Computed values

1. Sn₂P₂Te₅ in P3̄m1: LDA V/N 27.2 Å3/atom
2. Mg₂ZnO₃ in Immm: rigid-ion Morse (force field) V/N 9.4 Å3/atom
3. Ta₃W₄Ru in Pmm2: OFR2 V/N 16.4 Å3/atom
4. CoAlSi in P2₁/m, at 6 GPa: HSE V/N 12.8 Å3/atom
5. In₂Al₂As₃Sb in Cm: r²SCAN V/N 27.0 Å3/atom
6. Sr₂CaMg₆N₆ in P3̄1m: PET-OMAD-S (machine-learned potential) V/N 13.9 Å3/atom
7. Ta₂NiIrPt₂Zn₂ in C222: SevenNet-l3i5 (machine-learned potential) V/N 15.0 Å3/atom
8. Ta5Au in C2/m: HISS V/N 17.8 Å3/atom
9. RhCu2 in P-3m1: optB88-vdW V/N 12.8 Å3/atom
10. CoAuCu in P3m1, under biaxial strain of +3% in the (112̄0) plane: GGA-PBEsol V/N 13.8 Å3/atom
11. RbPBr₆ in C2/m, under biaxial strain of +3% in the (001) plane: LDA V/N 31.4 Å3/atom
12. Tl₂Ga₂AlSb₅ in R3m: GGA-PBEsol V/N 31.8 Å3/atom